Computed values

When trigonal Ba₂Ga₃GeH₃ (No. 156) is calculated with r²SCAN, the magnetic moment is 0.00 μ_B/atom. We ran r2SCAN+rVV10 on hexagonal europium sesquioxide and found that its density ρ is 8.26 g cm⁻³, its energy relative to competing phases is 7 meV per atom and its E_coh is 5.87 eV atom⁻¹. As measured, Eu2O3 (Ia-3) has a density of 7.42 g/cm³ (approximate). As measured, Eu2O3 (monoclinic, C2/m) has a cohesive energy of 5.69 eV per atom (atomization enthalpy at 298 K, thermochemical cycle). When rhombohedral barium manganese trioxide (No. 166) is calculated with r²SCAN, the computed direct band gap is 1.93 eV. We ran r²SCAN on orthorhombic intermetallic Cs₂MgPb (No. 63) and found that its ΔHf is -0.25 eV atom⁻¹. When La2NbSiN5 (Ima2) is calculated with r²SCAN, the ΔHf is -1.53 eV atom⁻¹. We ran r²SCAN on Fe2HfN3 (P-3m1) and found that its ΔHf is -0.68 eV atom⁻¹. When rhombohedral chromic fluoride (No. 167) is calculated with r²SCAN, the volume is 11.7 Å³ per atom. When K2CdZnF6 (Fm-3m) is calculated with r²SCAN, the density ρ is 4.11 g cm⁻³ and the E_coh is 3.71 eV atom⁻¹. When orthorhombic potassium palladium oxide K₂PdO₂ (No. 71) is calculated with HSE06, the computed direct band gap is 3.55 eV. When vacancy-ordered double perovskite rubidium hexaiodopalladate(IV) is calculated with r2SCAN+rVV10, the magnetic moment is 0.00 μ_B/atom. We ran r2SCAN+rVV10 on Zn2InGaTe4 (Ama2) and found that its magnetic moment is 0.00 μ_B/atom. When monoclinic lutetium gallium aluminum oxide Lu₂GaAlO₆ (No. 14) is calculated with r²SCAN, the ΔHf is -3.29 eV atom⁻¹. When cubic lithium lutetium platinum silicide Li₃Lu₄Pt₄Si₄ (No. 215) is calculated with r²SCAN, the density ρ is 10.61 g cm⁻³, the energy relative to competing phases is 94 meV per atom, the E_coh is 5.16 eV atom⁻¹ and the density of states at the Fermi level is 0.27 per eV per atom. When cubic Tl₂MoSiF₆ (No. 225) is calculated with HSE06, the magnetic moment is 0.00 μ_B/atom. We ran r2SCAN+rVV10 on NbCoPt2 (I4/mmm) (remark: the magnetic order is undecided) and found that its magnetic moment is 0.00 μ_B/atom. When orthorhombic NaMnSiO₄ (No. 62) is calculated with r2SCAN+U+rVV10, the magnetic moment is 0.57 μ_B/atom. We ran r2SCAN+U+rVV10 on K3Mn2Br7 (P63) and found that its ΔHf is -1.61 eV atom⁻¹. When monoclinic actinium aluminum chloride AcAlCl₆ (No. 9) is calculated with r2SCAN+rVV10, the volume is 35.2 Å³ per atom. When cubic K₂CuIO₆ (No. 225) is calculated with r2SCAN+rVV10, the magnetic moment is 0.20 μ_B/atom. We ran r²SCAN on cubic trirubidium phosphide (No. 225) and found that its density ρ is 3.34 g cm⁻³, its energy relative to competing phases is 38 meV per atom and its E_coh is 1.65 eV atom⁻¹. When tetragonal intermetallic YAu₆Cd (No. 123) is calculated with PBE, the B0 is 107 GPa. We ran PBEsol on triclinic lithium magnesium nickel oxide Li₂Mg₅Ni₃O₁₀ (No. 2) (compare: mixture) and found that its band gap calculated with the PBEsol functional is 0.57 eV. When cubic neodymium gallium nitride Nd₃GaN (No. 221) is calculated with PBE, the volume is 24.7 Å³ per atom. When tetragonal intermetallic ScCr₂ (No. 98) is calculated with r²SCAN, the magnetic moment is 0.00 μ_B/atom.